An ordered monolayer of the sulfonic acid C6H6O3S (R-SO3H → RSO3* + ½ H2, R = phenyl) on clean copper (111) surface (4.55 molecules per nm², 2 per cell) was studied in rev-vdW-DF2 (remark: this kind of calculation missed its lab check; such changes were mostly too negative), where its Φ<sub>coated</sub> − Φ<sub>uncoated</sub> equals -2.24 eV.